- HfMn3Rh4 in Im-3m: r²SCAN enthalpy of formation -0.7 eV/atom